## polar orthorhombic (Pca21) ZrO2 with Sc on 3.12% of the cation sites and Cl on 1.56% of the anion sites, stress-free, one quasi-random Zr31ScO63Cl cell, uniform polarization reversal with the polar and spacer layers swapping roles
DFT-LDA results
remark: not checked against measurements
E_reversed − E_initial (dopants fixed in place): 31.9 meV per formula unit
Ps = ΔP/2 along the c axis: 53.9 μC cm⁻²

## gas-phase ligand-exchange reaction SiF3CH3 + Al(CH3)3 → SiF2(CH3)2 + Al(CH3)2F
ωB97M-V//ωB97X-D3(BJ) results
remark: not checked against measurements
singlet TS enthalpy relative to isolated reactants (T = 298 K): 44.4 kJ mol⁻¹

## Pb/Ti(0001) (single adatom)
RPBE results
remark: the same calculation in r2SCAN+rVV10 missed its lab check on barriers
adatom migration barrier for hopping in the most favorable direction: 0.052 eV

## amorphous Ga-Zn oxide (Ga:Zn = 1:1), hydroxyl's O at interstitial H (charge +1)
LAK on r2SCAN geometries results
remark: such values missed their lab check; a learned potential made the glass; some sites include a lasting rearrangement of the glass
site-averaged magnitude of C_Q for ¹⁷O coordinated to 1 Ga and 2 Zn (9 sites): 5.03 MHz
average of abs(C_Q) for oxygen-17 over the 5 sites where it is bound to 3 Zn: 5.98 MHz

## O-precovered Ru(0001) (0.25 ML, hcp sites, 2×2), F atom (bonded to C; one of 3 alike) of intact adsorbed CF3, coverage = 0.99/nm2
r2SCAN ΔSCF on r2SCAN+rVV10 geometries results
remark: its lab check passed, but had no case like this
F 1s binding energy (referenced to the Fermi level, calibrated to one measured line): 685.55 eV

## SiHCl3* scission to SiHCl2* + Cl* on Si-terminated CoSi2 (111) precovered by 4.0 C5H5 (Cp) nm⁻², 1.49 nm² surface supercell
RPBE//rev-vdW-DF2 results
remark: the layer has a lower arrangement that the search missed; the barrier may be too low, as DFT didn't follow the whole path; the reactant is unbound in this method, so this means little
forward barrier Ea,fwd, referenced to the adsorbed reactant: 2.31 eV

## Cl loss from adsorbed RhCl3 to give RhCl2* and Cl* on the Al/Rh termination of RhAl(110) after preadsorption of 7.9 CH3/nm², 1.01 nm² surface supercell
harmonic transition-state theory on r2SCAN+rVV10//rev-vdW-DF2 results
remark: the same calculation in rev-vdW-DF2 missed its lab check on clean surfaces' barriers; any barrier to entering the layer is left out; may be too fast, as any rise to the separated fragments isn't counted
log10 of the probability of reaction per impinging gas molecule at 300 °C, provided the layer does not block it: 0.0

## alpha-quartz silica, S dopant on an O site complexed with a B dopant on a Si site, charge 0, spin 1/2, about C1 symmetry, nucleus: Si with 3 O at 1.61 Å and 1 S at 2.09 Å, 2.09 Å from the atom with the most spin
PBEsol on HSE06 geometries results
site spin magnetisation (Voronoi-cell integration): 0.009 electrons

## SiH3CH3(ad) → SiH2CH3(ad) + H(ad) on RuSi(110) (CsCl prototype, Ru/Si-terminated) with TMM precoverage 2.1 nm⁻², 0.97 nm² cell, tmm: trimethylenemethane
RPBE//rev-vdW-DF2 results
remark: not checked against measurements; it may split as it lands
ΔrE for separately adsorbed species: -0.11 eV

## oxygen vacancy in 2:1:3 amorphous In-Ga-Zn oxide (In:Ga:Zn cation ratio), mean of the values at the individual sites
DD-PBE0 results
remark: a learned potential made the glass; not checked against measurements; leaves out sites that trap nothing, so probably too deep for the whole film; some of its traps are shallow in r2SCAN, and may ionise in a larger cell
(2+/0) thermodynamic transition level below the conduction band edge: 0.02 eV

## gaseous MgCl(NiPr2), name: chloro(diisopropylamido)magnesium
ωB97M-V//ωB97X-D3(BJ) results
Mg 3s character of the excess-electron orbital in the relaxed anion: 59 %
Cl 3p character of the excess-electron orbital in the relaxed anion: 5 %
proportion of the added electron's orbital lying outside the occupied shells of the free atoms at the optimized anion geometry: 26 %
RMS radius of the excess-electron orbital in the relaxed anion: 2.4 angstrom

## zinc sulfide (P63mc), hexagonal wurtzite, shear plane (0001), shear direction [1-100], cell otherwise free to deform
RPBE results
true shear stress at a shear strain of 21%: 4.74 GPa
true shear stress at a shear strain of 24.5%: 5.17 GPa
true shear stress at a shear strain of 28%: 5.45 GPa
true shear stress at a shear strain of 29.9%: 5.50 GPa
true shear stress at a shear strain of 31.5%: 5.47 GPa
true shear stress at a shear strain of 32.4%: 5.41 GPa

## α-Ga2O3 (R-3c) with Cl on 1.04% of the O sites (6.5×10²⁰ cm⁻³), periodic array of neutral dopants, at the undoped r2SCAN lattice, no spin-orbit coupling
TASK on r2SCAN geometries results
remark: the same calculation in HSE06 missed its lab check
theoretical doping-induced change in the separation of the host-like conduction and valence band edges: 0.002 eV

## one B atom on free-standing monolayer 1H-WS2 with one S vacancy in the upper face, where it lands from above
RPBE-D3(0) on r2SCAN+rVV10 geometries results
net spin magnetisation: 1 μB

## an O vacancy near the interface of orthorhombic Hf0.5Zr0.5O2(100) on amorphous Al2O3, 5.1 Å into the amorphous Al2O3 from interface 1, total charge +1, reaction: H in the O vacancy → the vacancy + H on a nearby anion
HISS + transition-state theory with a kT/h prefactor results
remark: one path at one site in one model; an end point may not be fully relaxed; not checked against measurements
log10 of the zero-point-energy-corrected forward reaction frequency in Hz (s⁻¹) at 125 °C: -29.1
log10 of the zero-point-energy-corrected forward reaction frequency in Hz (s⁻¹) at 400 °C: -11.7

## perovskite phase of PbTiO3, (110) film, +2% epitaxial strain, P1 structure, pseudocubic cell with a ≤ b
GGA-PBEsol results
remark: the same calculation in r2SCAN+rVV10 missed its lab check; the cell is polar, so this may be a frozen ferroelectric's response; r2SCAN+rVV10 missed a lab check of how strain shifts anatase's soft mode
a-axis soft-mode frequency: 84 cm-1
soft phonon frequency for polarization along b: 63 cm-1
wavenumber of the soft transverse optical phonon polarised along c: 63 cm-1
ratio of the soft-mode dielectric strength to the ionic permittivity along a: 0.56
ratio of the soft-mode dielectric strength to the ionic permittivity along b: 0.56
soft-mode fraction of the ionic dielectric constant along c: 0.83